compound, method, remark, result
cubic Pr2O3(100) with a cubic ZrB12(100) overlayer, r²SCAN+rVV10, this method failed a lab check: work of separation, work of separation (WoS) 1.45 J m⁻²
orthorhombic Ag3PSe4(010)/InSe(0001) (P-6m2) heterojunction, r²SCAN+rVV10 with HSE06 band edges, -, VBM of the film relative to the substrate 0.01 eV; CBM of the film relative to the substrate 0.24 eV
film of crystalline HfTaC2 on a-Al2O3, r2SCAN, a learned potential made the glass; this method failed its lab check, effective work function of the metal on the dielectric 3.579 eV
tetragonal Ba4As2O(101) with a tetragonal MoO2(100) overlayer, r²SCAN+rVV10, this method failed a lab check: work of separation, work of separation (WoS) 1.02 J m⁻²